Calculated properties

Q: What does harmonic transition-state theory on rev-vdW-DF2 give for the loss of one H atom from adsorbed CH3N(CH3)CH2CH2N to the Co/Si-terminated CoSi2(110) surface, leaving CH3N(CH2)CH2CH2N* and H* (remark: this method missed its lab check on barriers)?
A: The log10(k_1/s⁻¹), forward step, T = 200 °C is 4.5, the log10(k_1/s⁻¹), forward step, T = 300 °C is 6.1, the log10(k_1/s⁻¹), forward step, T = 400 °C is 7.3 and the lg(k_rev/s⁻¹) at 300 °C, site-normalised, unit coverages is 6.7.

Task: estimate the RPBE//rev-vdW-DF2 result for the reaction SiIN(C(CH3)(NCH3))(CH3)* → Me-amd* + SiI* on Sc/Si-terminated ScSi(010) (axes c < a < b) (Me-amd: N,N'-dimethylacetamidinate) (remark: the path may rise further; the barrier may be far too high, as the path may not begin at the reactant's lowest pose; only an estimate, as no saddle converged; further bonds break past the saddle).
Answer: E_TS − E_IS, with the adsorbed reactant as initial state 1.29 eV

Task: estimate the LAK on r²SCAN geometries result for an O atom (bonded to 2 In, 1 Ga and 1 Zn; to 2 In and 2 Zn without the defect; 3.14 Å from the defect) at an O vacancy holding two H (charge +2; as one H on metal and a hydroxyl; the missing O was bonded to 2 In and 1 Ga; nearest metals Ga at 1.8 Å, In at 2.3 Å, In at 2.4 Å, Zn at 3.4 Å and Zn at 3.7 Å) in non-crystalline In–Ga–Zn oxide with [In]:[Ga]:[Zn] = 5:1:6 (remark: such values missed their lab check; a learned potential made the glass).
Answer: electric quadrupole coupling constant C_Q of the O-17 nucleus -2.98 MHz

Task: estimate the PBEsol ΔSCF on r²SCAN+rVV10 geometries result for a surface Hf atom (bonded to 6 O, and to Br of the adsorbate; 1.8 Å below the adsorbate-free surface's top heavy atom) beside the adsorbed product of the step O-HfBr3* + H2O → O-HfBr2(OH)* + HBr (earlier: HfBr4 binds at O-H and loses Br as HBr) on hydroxylated monoclinic HfO2(-111), with 2.3 terminal OH and 2.3 bridging OH per nm² (coverage 0.76 per nm²) (remark: its lab check passed, but had no case like this; the product may have lower forms; less sure for a transition metal in a compound).
Answer: Hf 4f7/2 CLS relative to the substrate component 0.10 eV

Task: estimate the r²SCAN+rVV10 result for the ligand transfer O* + CF4 → O-CF3* + F*, which hands F to a top Si atom (originally bonded to 4 O) on a-SiO2 with 1.4 free OH/nm² (1.45 nm² cell) (remark: one patch of a glass that a learned potential made; the site is in a strained three-membered ring; the surface is metastable, as it has a lower form).
Answer: Bader charge on the reacting Si atom in the transition state 3.36 e, Bader charge on the reacting O atom in the transition state -1.30 e, Bader charge on the reacting C atom in the transition state 2.53 e and Bader charge on the reacting F atom in the transition state -0.75 e

Task: estimate the RPBE//rev-vdW-DF2 result for CH3CHI on I/Mo(110) at an I precoverage of 5.3 atoms/nm² (1.12 nm² cell) (remark: the same calculation in rev-vdW-DF2 missed its lab check on clean surfaces; the layer rearranges into a higher form than its reference, and a lower one may exist).
Answer: formation energy taking CH4(g), HI(g) and H2(g) as reference states 3.26 eV

Q: What does optB88-vdW//rev-vdW-DF2 give for cyclo-CCHCHCHCH_ads at the Ir(100) surface (remark: the same calculation in rev-vdW-DF2 missed its lab check)?
A: The formation energy relative to CH4(g) and H2(g) is 4.21 eV.

Q: What does r²SCAN+rVV10 give for the reaction Si-H + HCl → Si-Cl + H2 of one molecule with one Si-H bond in Si46N32C26H28 model of a-SiCN:H at 21 at% H (at one 1.5 Å bond picked as typical, with the attacked Si bonded to H at 1.50, C at 1.78, C at 1.82 and C at 1.97 Å, and the leaving H to 1 Si) (remark: the glass is a bond-switching model; other bonds change too; this glass's gap and easiest reactions may be those of defects)?
A: The transition-state ΔZPE with respect to the free molecule and the bare glass is 0.03 eV.

Q: What does ωB97M-V/C-PCM//B3LYP-D4 give for the aqueous cleavage of the Ge-O bond of Ge(GeH3)3-OGeH3 (a cluster model of germanium's native oxide) by H2O2 (keeping its O-O bond) (3 further explicit waters, etchant at 1 mol/L, direct path with no adduct) (remark: this method missed its lab check; no saddle was found, so a constrained structure stands in for it)?
A: The Gibbs energy of the transition state relative to the separated reactants (Ge-O forms and Ge-O breaks, 25 °C) is 137.2 kJ/mol.

Q: What does RPBE on r²SCAN geometries give for indium interstitial migration in NbC (niobium monocarbide) in Fm-3m (remark: not checked against measurements; the ideal crystal is unstable in this method)?
A: The migration energy for three-dimensional diffusion is 3.58 eV, the highest saddle-point energy along the In diffusion path relative to bulk In is 14.35 eV, the true interstitial energy above the ground-state configuration on a host lattice site is 2.03 eV and the migration barrier for purely interstitial diffusion, without occupying a host lattice site is 1.55 eV.

Q: What does HSE06 hybrid DFT give for Y on Zr's site next to Y on Zr's site in HfZrO4 in Pc (polar orthorhombic phase, Hf and Zr in alternate (001) planes, charge -1, spin 1/2, about C1 symmetry, nucleus: Zr with 7 O at 1.98 to 2.27 Å, 3.09 Å from the atom with the most spin) (remark: this charge is never the stable one; the isotropic part lacks core polarization)?
A: The ⁹¹Zr anisotropic hyperfine coupling constant b (A∥ = a + 2b) is -0.23 MHz.

Q: What does r2SCAN meta-GGA give for a Ga atom (with a share of the trapped electrons; neighbours O at 1.85, 1.85 and 1.90 Å; nearest metal Zn at 2.53 Å; 2.56 Å from the defect) at interstitial H (charge -1; as a hydroxyl; nearest metals Zn at 2.3 Å, Zn at 2.4 Å, Zn at 2.6 Å, Ga at 2.6 Å and Zn at 2.6 Å) in a-Ga-Zn-O (cation ratio Ga:Zn = 1:5) (remark: such values missed their lab check; a learned potential made the glass; metals trap two of the electrons, and in HSE06 such forms are almost never as stable as charge +1; includes a lasting rearrangement of the glass)?
A: The C_Q(⁷¹Ga) is 8.8 MHz and the η_Q is 0.68.

Q: What does r²SCAN+rVV10 give for a rearranged form of bare C54-TiSi2(001), after adsorbing 0.6 Br per nm² (1.57 nm² cell) (remark: a rebuilt layer, which a real surface needn't reach)?
A: The Q_Bader (mean, before modification) of surface Ti that ends up bonded to 1 added Br is 1.18 e, the avg. Bader partial charge, surface Ti carrying 1 added Br, after modification is 1.24 e, the initial average length of the back bonds to silicon and titanium left intact by the modification, for surface titanium that binds 1 of the introduced bromine atoms is 2.643 Å and the ⟨d⟩ after modification (intact back bonds to Si and Ti, surface Ti with 1 added Br) is 2.680 Å.

Q: What does RPBE on r²SCAN geometries give for bismuth interstitial in amorphous Ti47N33O20 (relaxed from the largest voids, mean over sites) (remark: not checked against measurements; a learned potential made the glass)?
A: The solution energy with bulk bismuth as the reference state is 2.28 eV.

Q: What does r²SCAN+rVV10 give for a neutral P atom on Sb's site in unpassivated clean GaSb(110) surface (1.58 nm² cell) (remark: this method missed its lab check)?
A: The ΔE_seg from layer 6 to the surface layer, negative when the atom prefers the surface layer is 0.15 eV, the E(layer 2) − E(layer 6) is -0.09 eV, the segregation energy from the sixth atomic layer to the third atomic layer, negative if favourable is 0.05 eV and the segregation energy from the sixth to the fourth atomic layer, negative if favourable is -0.01 eV.

Task: estimate the DD-PBE0 on HSE06 geometries result for nickel replacing titanium (Ni(Ti)) in rutile titanium dioxide (charge +1, spin 1/2, about C1 symmetry, nucleus: Ti with 6 O at 1.80 to 2.19 Å, 2.19 Å from the atom with the most spin) (remark: this charge is never the stable one; the ground state is unsure).
Answer: atomic spin population (Voronoi partitioning) -0.015 electrons

Task: estimate the r2SCAN meta-GGA result for an α-In2Se3-type monolayer of GaInS3 (S-Ga-S-In-S from the bottom) (the polar form is the one with its fourfold metal below, uniform polarization reversal at fixed lattice) (remark: not checked against measurements).
Answer: switching barrier from the polar form 572.73 meV per 5-atom cell and switching barrier back from the reversed form 6.68 meV per 5-atom cell

Q: What does r²SCAN-D4//ωB97X-D3(BJ) give for the gas-phase ion-pair formation e⁻ + SbH2(OSiMe3) → SbH2⁻ + OSiMe3⁺ (rearranged) + e⁻ (remark: not checked against measurements)?
A: The thermochemical onset at 0 K is 8.06 eV.

Task: estimate the r²SCAN on rescaled PBEsol geometries result for an unsupported 0.52-nm-thick nanosheet with (100) faces, made of Ni (nickel) in Fm-3m (3 atomic layers, 300 K, current along [011]) (remark: not checked against measurements).
Answer: G_ball/W 11.6 G₀/nm, area-normalized ballistic conductance 1.72 ×10¹⁵ S/m², Sharvin conductance per unit area relative to the bulk value 1.01, conductivity ratio σ/σ_bulk assuming equal, constant relaxation times 0.967 and majority-spin ballistic conductance fraction G_maj/(G_maj + G_min) 34 %

Task: estimate the binary-encounter-Bethe (BEB) theory on G0W0 levels//ωB97X-D3(BJ) result for gaseous SiH2(NEt2) (name: (diethylamido)dihydridosilicon) (remark: not checked against measurements).
Answer: electron kinetic energy at the ionisation cross-section peak (E_peak) 70 eV

Task: estimate the DD-r²SCAN result for Mg on Sn's site in rutile SnO2 in P42/mnm (net spin 1 μB at charge -1 and 0 μB at charge -2) (remark: the carrier changes its orbital on the way; such barriers missed their lab check, and real ones can be far lower).
Answer: classical electron capture barrier at charge -1 from the configuration coordinate diagram 0.10 eV, Marcus barrier for conduction-band electron capture by the -1 charge state 0.15 eV and E_b (Marcus), hole capture, q = -2 0.08 eV

Task: estimate the r²SCAN molecular dynamics result for one impact of a neutral 25 eV Ar atom on (0001) surface of β-Si3N4 bearing 6.0 NH2 and 6.0 NH per nm², with 6.0 NH2 per nm² replaced by F (incident along the normal, on a line that passes 0.14 Å from H 0.7 Å above the top and 0.53 Å from N 0.2 Å below the top, slab at 0 K, depths below the host's highest atom, negative above it) (remark: the total energy wasn't well conserved; one trajectory, not a mean).
Answer: E_kin,slab(t = 1.2 fs) 0.00 eV, E_kin,slab(t = 7.1 fs) 0.00 eV, E_kin,slab(t = 13 fs) 0.03 eV, E_kin,slab(t = 20 fs) 1.92 eV, E_kin,slab(t = 27.8 fs) 5.53 eV and E_kin,slab(t = 28.5 fs) 6.03 eV

Q: What does transition-state theory on RPBE with PBEsol's prefactor give for a single Cu adatom at a close-packed step of Pd(100) (remark: the same calculation in r2SCAN+rVV10 missed its lab check on barriers; the slab's magnetism may be an artefact)?
A: The per-path rate constant for hopping along the foot of the step at 25 °C is 240000 s⁻¹, the per-path rate constant for hopping along the foot of the step at 100 °C is 6.9e+06 s⁻¹, the per-path rate constant for hopping along the foot of the step at 250 °C is 3.2e+08 s⁻¹ and the per-path rate constant for hopping along the foot of the step at 400 °C is 2.7e+09 s⁻¹.

Q: What does optB88-vdW//rev-vdW-DF2 give for the reaction Ru(Me-amd)2(CO)2* → Ru(Me-amd)2(CO)* + CO* on Ru(0001) precovered with 13.2 Al per nm² (1.59 nm² cell, Me-amd: N,N'-dimethylacetamidinate) (remark: the same calculation in rev-vdW-DF2 missed its lab check on clean surfaces' barriers; the surface itself rearranges; the search may have missed a lower arrangement of the layer)?
A: The E_TS − E_IS, with the adsorbed reactant as initial state is 1.57 eV and the apparent activation barrier, referenced to the gas-phase reactant is -0.46 eV.